DFT results

When CsRb3TeSSe4 (space group Cm) is calculated with WC (remark: doubtful: it includes the strain energy of another functional's geometry), the ΔE_mix vs. Cm Rb4TeSSe4 and Cm Cs4TeSSe4 is -0.066 meV/atom.